bare TiN(100) vs. amorphous SiO2 (4.1 OH nm⁻²), initial uptake of MoCl5 after the inhibitor ethanol (100 Pa; a layer with a one-molecule gap in each cell wherever it stays), precursor at 10 Pa / transition-state theory on r2SCAN+rVV10 (no better than guessing on published processes) (remark: this method missed its lab check on sticking probabilities; first steps on ideal surfaces, not a film's selectivity; one patch of a glass that a learned potential made; the slab has a lower form; this approach missed its lab check on selectivity; uptake on TiN(100) is rough) / orders of magnitude in uptake-rate ratio, TiN(100) over SiO2, at 250 °C 1.0